Crystal & Symmetry & Functional & Result \\
\hline
C$_{6}$H$_{7}$ClN$_{2}$O$_{3}$ & P2$_{1}$/c, #14 & r2SCAN+rVV10 & H–N nearest-neighbor distance 1.06 Å; C–H nearest-neighbor distance 1.08 Å; O–N nearest-neighbor distance 1.22 Å; C–O nearest-neighbor distance 1.31 Å; nearest-neighbour C–C distance 1.37 Å; H–Cl nearest-neighbor distance 1.96 Å \\
Pu3CSb & Pm-3m & DFT (r2SCAN) & interband part of Im ε(ω) at a photon energy of 0.5 eV 23; interband part of Im ε(ω) at a photon energy of 0.75 eV 21; interband part of Im ε(ω) at a photon energy of 1 eV 17; interband part of Im ε(ω) at a photon energy of 1.25 eV 15; interband part of Im ε(ω) at a photon energy of 1.5 eV 16; interband part of Im ε(ω) at a photon energy of 2 eV 16 \\
DyNi₂Si₂ & #139 & DFT (r2SCAN) & mean atoms-in-molecules (AIM) basin volume for Dy 15.3 Å^3; mean atoms-in-molecules (AIM) basin volume for Ni 13.8 Å^3; mean atoms-in-molecules (AIM) basin volume for Si 15.4 Å^3 \\
PdHg & P213 & DFT (r2SCAN) & optical reflectivity R at 450 nm 47 %; optical reflectivity R at 550 nm 51 %; optical reflectivity R at 633 nm 59 %; optical reflectivity R at 650 nm 61 % \\